Simulation summary

1. (-111) face of monoclinic-phase HfO2 hydroxylated to 2.3 terminal and 2.3 bridging OH nm⁻² with 2.3 coadsorbed H2O nm⁻², reacted hexafluorobutadiene (split into F (on Hf) and C4F5 (on O)), coverage 0.76 per nm²: r²SCAN on r²SCAN+rVV10 geometries (remark: other products may be lower) shift of the vacuum level by the adsorbate (relative to the adsorbate-free surface) 0.49 eV